Calculated properties

[DFT (r2SCAN)] V2ZnC (space group No. 160): density of states at the Fermi level = 0.43 per eV per atom
[DFT (r2SCAN)] NiRh4Ge2 (space group No. 166): density of states at the Fermi level = 0.47 per eV per atom
[r2SCAN+U] CuV6O15 (space group No. 1): density of states at the Fermi level = 0.21 per eV per atom
[r2SCAN+rVV10] Ba2GaAmSe5 (space group No. 2): density of states at the Fermi level = 0.21 per eV per atom